Calculated properties

With r²SCAN+rVV10, we obtain for a single Al adatom on Mo(100) (remark: this method missed its lab check on barriers; the slab's magnetism may be an artefact) an adatom migration barrier for hopping in the most favourable direction of 1.399 eV and an Ea (exchange mechanism, adatom with surface atom) of 1.591 eV.